Calculated properties

At the r2SCAN level, Zr3NiRhAuAl3 in P-6 shows a mean Bader basin volume (Zr) of 14.2 Å³, a mean Bader basin volume (Ni) of 24.9 Å³, a mean Bader basin volume (Rh) of 25.7 Å³, a mean Bader basin volume (Au) of 28.9 Å³ and a mean Bader basin volume (Al) of 10.9 Å³.

According to r2SCAN+rVV10, Cs3AuTe2 in R-3c has a mean Bader basin volume (Cs) of 43.7 Å³, a mean Bader basin volume (Au) of 41.4 Å³ and a mean Bader basin volume (Te) of 56.2 Å³.